DFT results

Task: estimate the DFT-r2SCAN result for CuRh3Ca2Ge4 (P-4m2).
Answer: average Ca Bader charge 1.43 e, average Rh Bader charge -0.89 e, average Cu Bader charge -0.10 e and average Ge Bader charge -0.02 e

Task: estimate the DFT-r2SCAN result for BiGa2Ba5 (I4/mcm).
Answer: average Ba Bader charge 1.03 e, average Ga Bader charge -1.54 e and average Bi Bader charge -1.97 e

Q: What does DFT-r2SCAN give for LaRh2As (Cmcm)?
A: The average La Bader charge is 1.56 e, the average Rh Bader charge is -0.63 e and the average As Bader charge is -0.29 e.

Task: estimate the DFT-r2SCAN result for InZn7La2 (P-4m2).
Answer: average La Bader charge 1.50 e, average Zn Bader charge -0.39 e and average In Bader charge -0.26 e

Task: estimate the DFT-r2SCAN result for Al3Y3Si2 (Cmcm).
Answer: average Y Bader charge 1.53 e and average Si Bader charge -2.58 e

Q: What does DFT-r2SCAN give for Sr5Al2Si2N8 (Pbcn)?
A: The average Sr Bader charge is 1.47 e, the average Al Bader charge is 2.44 e, the average Si Bader charge is 3.09 e and the average N Bader charge is -2.30 e.

Q: What does r2SCAN+rVV10 give for SrTl3Cs3I8 (R-3m)?
A: The average Cs Bader charge is 0.81 e, the average Tl Bader charge is 0.61 e, the average Sr Bader charge is 1.55 e and the average I Bader charge is -0.73 e.

Q: What does DFT-r2SCAN give for PuLi2Cs2O6 (R-3m)?
A: The average Cs Bader charge is 0.86 e, the average Li Bader charge is 0.90 e, the average Pu Bader charge is 2.83 e and the average O Bader charge is -1.06 e.

Q: What does DFT-r2SCAN give for AlIrLa (Pnma)?
A: The average La Bader charge is 1.33 e, the average Ir Bader charge is -2.77 e and the average Al Bader charge is 1.44 e.

Q: What does DFT-r2SCAN give for Zn4AuCu15 (P4/mmm)?
A: The average Cu Bader charge is -0.02 e, the average Au Bader charge is -0.60 e and the average Zn Bader charge is 0.23 e.

Task: estimate the DFT-r2SCAN result for NpNa2TeO7 (Ama2).
Answer: average Na Bader charge 0.90 e, average Np Bader charge 2.89 e, average Te Bader charge 3.49 e and average O Bader charge -1.17 e

Task: estimate the DFT-r2SCAN result for PbPt5Si (P4/mmm).
Answer: average Pt Bader charge -0.52 e, average Pb Bader charge 0.92 e and average Si Bader charge 1.69 e

Q: What does DFT-r2SCAN give for IrBiS (Pca2_1)?
A: The average Bi Bader charge is 0.69 e, the average Ir Bader charge is -0.14 e and the average S Bader charge is -0.55 e.

Q: What does r2SCAN+rVV10 give for C2H8N10O4 (P2_1/c)?
A: The average C Bader charge is 1.05 e, the average H Bader charge is 0.55 e, the average O Bader charge is -0.73 e and the average N Bader charge is -0.36 e.

Q: What does DFT-r2SCAN give for AgC3O5N5 (P21/c)?
A: The average Ag Bader charge is 0.81 e, the average C Bader charge is 0.88 e, the average O Bader charge is -0.48 e and the average N Bader charge is -0.21 e.

Q: What does DFT-r2SCAN give for Au5Y (P-62m)?
A: The average Y Bader charge is 1.84 e and the average Au Bader charge is -0.37 e.